{"formula": "Sr2MgAs2", "sg": "Cmc21", "xc": "r²SCAN+rVV10", "mean Bader basin volume (Sr) [Å³]": 20.9, "mean Bader basin volume (Mg) [Å³]": 7.3, "mean Bader basin volume (As) [Å³]": 46.6}
{"formula": "Sr2CaAg", "sg": "Cmcm", "xc": "r2SCAN meta-GGA", "mean Bader basin volume (Sr) [Å³]": 29.9, "mean Bader basin volume (Ca) [Å³]": 40.5, "mean Bader basin volume (Ag) [Å³]": 59.4}
{"formula": "Ba4SbAsO", "sg": "Cmcm", "xc": "r²SCAN+rVV10", "mean Bader basin volume (Ba) [Å³]": 29.1, "mean Bader basin volume (Sb) [Å³]": 57.0, "mean Bader basin volume (As) [Å³]": 50.2, "mean Bader basin volume (O) [Å³]": 16.5}
{"formula": "TaCrPt2", "sg": "P4/mmm", "xc": "r2SCAN meta-GGA", "mean Bader basin volume (Ta) [Å³]": 13.0, "mean Bader basin volume (Cr) [Å³]": 10.4, "mean Bader basin volume (Pt) [Å³]": 18.5}